{"compound": "Co-Pt-Zn compound CoPtZn2", "space_group": "No. 225", "system": "(110) facet, 10.4 Å slab", "method": "HSE03", "work function [eV]": 4.67}
{"compound": "Zr-Ti-Mn compound ZrTi2Mn", "space_group": "No. 123", "system": "(110) facet, 8.5 Å slab", "method": "GGA-PBEsol", "work function [eV]": 4.18}
{"compound": "NpOI", "space_group": "P4/nmm", "system": "sheet, 2 layers", "method": "rVV10+SOC", "remark": "doubtful", "work function [eV]": 3.82}
{"compound": "PdNiSb", "space_group": "F-43m", "system": "(110) surface, 8.3 Å film", "method": "r²SCAN+rVV10", "work function [eV]": 4.87}
{"compound": "Hf-Ti-Cu compound HfTiCu", "space_group": "No. 107", "system": "(110) facet, 4.3 Å slab", "method": "HSE", "work function [eV]": 4.18}
{"compound": "scandium hafnium phosphide ScHfP2", "space_group": "No. 166", "system": "(11-20) facet, 12.9 Å slab", "method": "r²SCAN", "work function [eV]": 3.85}
{"compound": "YbAu2Si2", "system": "(100) film, about 11 Å thick, with Pt for the outermost Au", "method": "r²SCAN", "work function [eV]": 4.25}
{"compound": "Ti-In compound Ti5In6", "space_group": "No. 71", "system": "(001) facet, 13.2 Å slab", "method": "OFR2", "work function [eV]": 3.90}
{"compound": "Y-Pt compound Y3Pt", "space_group": "No. 62", "system": "(001) facet, 6.4 Å slab", "method": "r²SCAN", "work function [eV]": 3.26}
{"compound": "BaAg4Zn4", "space_group": "I4/m", "system": "(101) surface, 8.1 Å film", "method": "GGA-PBEsol", "work function [eV]": 3.73}
{"compound": "Y6Rh5Ga", "space_group": "Immm", "system": "(001) surface, 21.7 Å film", "method": "r²SCAN", "work function [eV]": 3.35}
{"compound": "titanium gallium nitride Ti6GaN", "space_group": "No. 148", "system": "(11-20) facet, 3.8 Å slab", "method": "HSE", "work function [eV]": 3.67}
{"compound": "Pd-Au-In-Sn compound PdAu3In3Sn3", "space_group": "No. 156", "system": "(11-20) facet, 8.9 Å slab", "method": "GGA-PBEsol", "work function [eV]": 4.40}
{"compound": "iron digermanide (FeGe2)", "system": "slab cut parallel to the (100) plane, thickness t ≈ 9 Å", "method": "GGA-PBEsol", "work function [eV]": 4.77}
{"compound": "V-W-Cr compound V3WCr", "space_group": "No. 12", "system": "(110) facet, 8.7 Å slab", "method": "r²SCAN", "work function [eV]": 3.84}
{"compound": "yttrium zinc germanide YZn2Ge2", "space_group": "No. 63", "system": "(110) facet, 7.8 Å slab", "method": "r²SCAN+SOC", "work function [eV]": 4.17}
{"compound": "Ti-Co-Ga compound TiCoGa2", "system": "slab cut parallel to the (001) plane, approximately 9 Å thick, indexed in the ordered unit cell, with Si on the outermost Ga sites", "method": "GGA-PBEsol", "work function [eV]": 4.64}
{"compound": "La-Co-Al compound LaCoAl", "space_group": "No. 12", "system": "(010) facet, 8.9 Å slab", "method": "r²SCAN-L", "work function [eV]": 3.40}
{"compound": "Ru-Ir-Co compound RuIr4Co3", "space_group": "No. 123", "system": "(110) facet, 3.7 Å slab", "method": "HSE", "work function [eV]": 4.99}
{"compound": "tantalum aluminum silicide TaAlSi", "system": "slab cut parallel to the (0001) plane, around 11 angstroms thick, outermost aluminum swapped out for gallium", "method": "r²SCAN", "work function [eV]": 3.90}
{"compound": "L12 TiIr3", "system": "(311) facet, 6.9 Å slab", "method": "r²SCAN+SOC", "work function [eV]": 4.60}
{"compound": "rhodium monoarsenide (RhAs)", "space_group": "No. 62", "system": "(100) facet, 14.1 Å slab", "method": "HSE", "remark": "doubtful", "work function [eV]": 5.06}
{"compound": "Mg2Zn2Al", "system": "(100) film, about 13 Å thick (on the ordered crystal's own axes), with Pb for the outermost Mg", "method": "HISS", "work function [eV]": 4.08}
{"compound": "Sr-Zn-In compound Sr4ZnIn", "space_group": "No. 123", "system": "(110) facet, 5.6 Å slab", "method": "r²SCAN", "work function [eV]": 2.60}